Simulation summary

Crystal & Theory & Remark & Result \\
\hline
niobium(110)/hafnium oxide (001) (baddeleyite type) stack & r2SCAN+rVV10 with HSE06 band edges & - & n-type Schottky barrier height 1.40 eV \\
P63mc Ru7B3(11-20) on F-43m BAs(110) & r2SCAN+rVV10 with HSE06 band edges & this method failed a lab check: a barrier's change between two metals on one substrate & n-type Schottky barrier height 1.29 eV; p-type Schottky barrier height 0.46 eV \\
diplatinum silicide/silicon(110) metal-semiconductor junction, with Sr segregated at the interface & r2SCAN meta-GGA & - & interfacial energy 0.13 J/m² \\
face-centered cubic platinum(100) on top of orthorhombic nickel germanide (001) & r2SCAN+rVV10 & - & work of interfacial separation 4.04 J/m²; minimum distance across the interface d$_{min}$ 2.36 Å; contact potential difference 1.26 eV \\
ditantalum silicide/silicon(001) metal-semiconductor junction, with Hf segregated at the interface & r2SCAN meta-GGA & - & interfacial energy 1.16 J/m² \\
amorphous SiO$_{2}$/largely crystalline HfO$_{2}$ stack with an P–Po oxide layer, 75% P and 25% Po & r2SCAN meta-GGA & a learned potential made the glass & added thickness 3.725 Å; energy per cation relative to the crystalline oxide -0.632 eV \\
titanium(0001)/lithium metasilicate-type lithium metasilicate (100) stack & r2SCAN+rVV10 & - & interlayer distance at the interface 2.18 Å \\
P63/mmc Ta2AlC(0001) on R-3m NaLuS2(10-14) & r2SCAN+rVV10 with HSE06 band edges & this method failed a lab check: a barrier's change between two metals on one substrate & n-type Schottky barrier height 0.51 eV; p-type Schottky barrier height 2.74 eV \\